Computed values

formula; symmetry; case; functional; remark; surface energy [J m⁻²]
HfMnSi; Pnma; (013) surface; DFT (r2SCAN); -; 2.25
tetragonal Ir2ZnTe; P4/nmm; (001) surface plane; DFT (r2SCAN); -; 0.06
tetragonal SnGe9; I-4; (211) surface plane; r2SCAN+rVV10; may be polar; 1.23
trigonal Hf3AsN3; P-31m; (0001) surface plane; DFT (r2SCAN); -; 0.99